DFT results

With GGA-PBEsol, we obtain for Pd substituting for vanadium (Pd_V) in VTaO5 (Pnma, No. 62) (substitution level 1/4) a substitutional energy of 10.85 eV. With r²SCAN, we obtain for Sb substituting for P (Sb_P) in Y8As4P3S (R-3m, No. 166) (substitution level 1/6) a substitutional energy of 1.43 eV. With r²SCAN, we obtain for Mn substituting for Si (Mn_Si) in Nb3Si2 (P4/mbm, No. 127) (substitution level 1/12) a substitutional energy of 1.65 eV. With PBEsol+SOC, we obtain for In substituting for Ge (In_Ge) in Hf2Ge (I4/mcm, No. 140) (substitution level 1/8) a substitutional energy of 2.12 eV.